Calculations on a surface Hf atom (bonded to 6 O, and to F of the adsorbate; 2.0 Å below the adsorbate-free surface's top heavy atom) beside reacted HF (split into F (on Hf) and H (on O)) on hydroxylated monoclinic HfO<sub>2</sub> (-111) facet with 2.3 terminal OH and 2.3 μ-OH groups per nm² (coverage 0.76 per nm²) with PBEsol ΔSCF on r²SCAN+rVV10 geometries (remark: its lab check passed, but had no case like this; its calibration, in a metal, may not carry over; other products may be lower; less sure for a transition metal in a compound) yield a core-level Hf 4f7/2 binding energy (from the vacuum level of the adsorbate-free surface, calibrated to one measured line) of 21.11 eV.
Calculations on a Hf atom (in Cl2HHfSe; bonded to 2 Cl and Se, and to 2 O of the surface) of the adsorbed product of the step O-HfCl3* + H2Se → O-HfCl2(SeH)* + HCl (earlier: HfCl4 binds at O-H and loses Cl as HCl) on α-cristobalite SiO<sub>2</sub>(101) slab with single (Q3) silanols at a coverage of 4.9 nm⁻² (coverage 0.61 per nm²) with PBEsol ΔSCF on r²SCAN+rVV10 geometries (remark: its lab check passed, but had no case like this; its calibration, in a metal, may not carry over; the product may have lower forms; less sure for a transition metal in a compound) yield a core-level Hf 4f7/2 binding energy (from the vacuum level of the adsorbate-free surface, calibrated to one measured line) of 22.55 eV.
Calculations on a Hf atom (in C6H18HfN3; bonded to 3 N, and to N of the surface) of the adsorbed product of the step Hf(NMe2)4 → Hf(NMe2)3* + NMe2* on bare TiN(100) (coverage 0.86 per nm²) with r²SCAN ΔSCF on r²SCAN+rVV10 geometries (remark: its lab check passed, but had no case like this; the program warned about the relaxation's electronic state; its calibration, in a metal, may not carry over; the product may have lower forms; less sure for a transition metal in a compound) yield a core-level Hf 4f7/2 binding energy (from the Fermi level, calibrated to one measured line) of 15.53 eV.
Calculations on a Hf atom (bonded to 4 Br, and to 2 N of the surface) of intact adsorbed HfBr4 on amorphous Si3N4 with 4.3 NH2 and 4.3 NH per nm² (coverage 0.86 per nm²) with PBEsol ΔSCF on r²SCAN+rVV10 geometries (remark: its lab check passed, but had no case like this; one small patch, and a learned potential made the glass; the surface is metastable, as it has a lower form; its calibration, in a metal, may not carry over; at best metastable, as a reacted form is lower; less sure, as electrons probably drifted into a level that the hole pulls down; less sure for a transition metal in a compound) yield a core-level Hf 4f7/2 binding energy (from the vacuum level of the adsorbate-free surface, calibrated to one measured line) of 20.70 eV.
With PBEsol ΔSCF on r²SCAN+rVV10 geometries, we obtain for a Hf atom (in Cl2Hf; bonded to 2 Cl, and to 4 O of the surface) of the adsorbed product of the step HfCl3* → HfCl2* + Cl* (earlier: HfCl4 dissociates at its bond to Cl) on bare (0001) surface of α-Al<sub>2</sub>O<sub>3</sub> (coverage 0.73 per nm²) (remark: its lab check passed, but had no case like this; its calibration, in a metal, may not carry over; the product may have lower forms; less sure for a transition metal in a compound) a core-level Hf 4f7/2 binding energy (from the vacuum level of the adsorbate-free surface, calibrated to one measured line) of 22.17 eV.
With PBEsol ΔSCF on r²SCAN+rVV10 geometries, we obtain for a Hf atom (in C6H18HfN3; bonded to 3 N, and to 3 O of the surface) of the adsorbed product of the step O-H* + Hf(NMe2)4 → O-Hf(NMe2)3* + HNMe2 on 4H-SiC(0001), with one OH on each top Si atom (coverage 1.02 per nm²) (remark: its lab check passed, but had no case like this; an idealized termination; its calibration, in a metal, may not carry over; the product may have lower forms; less sure for a transition metal in a compound) a core-level Hf 4f7/2 binding energy (from the vacuum level of the adsorbate-free surface, calibrated to one measured line) of 20.03 eV.
With r²SCAN ΔSCF on r²SCAN+rVV10 geometries, we obtain for a Hf atom (in Cl3Hf; bonded to 3 Cl, and to 3 O of the surface) of the adsorbed product of the step HfCl4 → HfCl3* + Cl* on bare anatase TiO2(101) (coverage 0.86 per nm²) (remark: its lab check passed, but had no case like this; its calibration, in a metal, may not carry over; the product may have lower forms; less sure for a transition metal in a compound) a core-level Hf 4f7/2 binding energy (from the vacuum level of the adsorbate-free surface, calibrated to one measured line) of 22.49 eV.